Simulation summary

* SiI2* → SiI* + I* on the Si-terminated Mo5Si3(110) surface: optB88-vdW//rev-vdW-DF2 (remark: not checked against measurements) ΔrE for separately adsorbed species -0.60 eV